B2 NdCd / DFT (r2SCAN) / interband ε2 at 3 eV: 12 / interband ε2 at 5 eV: 4.8
LiMnIn2Br5 (Cmc21) / r2SCAN+U+rVV10 / heat of formation: -1.11 eV/atom